subsurface interstitial H under the Cu(100) surface, the most weakly bound atom of an adsorbed layer of 15.4 H atoms/nm² (9 per cell), with the others left on the surface, most stable site 2.15 to 4.3 Å deep
functional: RPBE on rescaled rev-vdW-DF2 geometries
remark: the same calculation in rev-vdW-DF2 missed its lab check on pure metals; metastable, as a structure with another adatom moved lies lower
energy relative to H on the surface: 0.27 eV

subsurface interstitial H under the Mo(100) surface, the most weakly bound atom of an adsorbed layer of 10.1 H atoms/nm² (8 per cell), with the others left on the surface, most stable site up to 2.15 Å deep
functional: BEEF-vdW on rescaled rev-vdW-DF2 geometries
remark: the same calculation in rev-vdW-DF2 missed its lab check on pure metals
energy relative to H on the surface: 0.91 eV

interstitial H in the subsurface of Si/Ti-terminated TiSi(210), axes b < c < a, the most weakly bound atom of an adsorbed layer of 10.3 H atoms/nm² (10 per cell), with the others left on the surface, most stable site 2.15 to 4.3 Å deep
functional: rev-vdW-DF2
remark: this method missed its lab check on pure metals
energy relative to H on the surface: 0.13 eV

interstitial H in the Pd(111) subsurface, the most weakly bound atom of an adsorbed layer of 15.1 H atoms/nm² (9 per cell), with the others left on the surface, most stable site 2.15 to 4.3 Å deep
functional: rev-vdW-DF2
remark: this method missed its lab check on pure metals
energy relative to H on the surface: 0.39 eV

interstitial hydrogen beneath the stepped Ir(211) surface, the most weakly bound atom of an adsorbed layer of 15.1 H atoms/nm² (11 per cell), with the others left on the surface, most stable site 2.15 to 4.3 Å deep
functional: RPBE on rescaled rev-vdW-DF2 geometries
remark: the same calculation in rev-vdW-DF2 missed its lab check on pure metals
energy relative to H on the surface: 1.40 eV

subsurface interstitial H under the Ni-terminated δ-Ni2Si(100) surface, axes b < a < c, the most weakly bound atom of an adsorbed layer of 9.6 H atoms/nm² (5 per cell), with the others left on the surface, most stable site 2.15 to 4.3 Å deep
functional: RPBE on rescaled rev-vdW-DF2 geometries
remark: the same calculation in rev-vdW-DF2 missed its lab check on pure metals; reference state: metastable, as a structure with two adatoms bonded lies lower
energy relative to H on the surface: 1.05 eV

interstitial H in the W(100) subsurface, 1.2 H atoms/nm², most stable site 2.15 to 4.3 Å deep
functional: BEEF-vdW on rescaled rev-vdW-DF2 geometries
remark: the same calculation in rev-vdW-DF2 missed its lab check on pure metals
energy relative to H on the surface: 1.80 eV

interstitial H in the subsurface of Al/Ru-terminated RuAl(110), the most weakly bound atom of an adsorbed layer of 10.5 H atoms/nm² (8 per cell), with the others left on the surface, most stable site up to 2.15 Å deep
functional: BEEF-vdW on rescaled rev-vdW-DF2 geometries
remark: the same calculation in rev-vdW-DF2 missed its lab check on pure metals
energy relative to H on the surface: 1.00 eV

interstitial hydrogen just below the silicon-terminated (10-12) surface of TaSi2, the most weakly bound atom of an adsorbed layer of 9.8 H atoms/nm² (10 per cell), with the others left on the surface, most stable site 2.15 to 4.3 Å deep
functional: RPBE on rescaled rev-vdW-DF2 geometries
remark: the same calculation in rev-vdW-DF2 missed its lab check on pure metals; reference state: metastable, as a structure with another adatom moved lies lower
energy relative to H on the surface: 0.86 eV